Simulation summary

1. Rb2GeBr3Cl2I [P1]: PBE0 (remark: doubtful: it includes the strain energy of another functional's geometry) energy per atom referenced to the Cm-ordered phase with 60% unlike pairs 5.287 meV/atom